Computed values

Within ωB97M-V/SMD//B3LYP-D4, the intermediate in the aqueous cleavage of the Si-B bond of SiH2(OH)-BH3⁻ (a cluster model of boron-doped silicon) by OH⁻ with N(CH3)4⁺ (3 further explicit waters, etchant at 1 mol/L, its parts already together, direct path with no adduct; at this point: with the bond whole) is found to have a Si-B Wiberg bond order (bond to the leaving group) of 0.26, an intrinsic atomic orbital charge on the central Si of 1.24 e and an intrinsic atomic orbital charge on the leaving B of -0.36 e.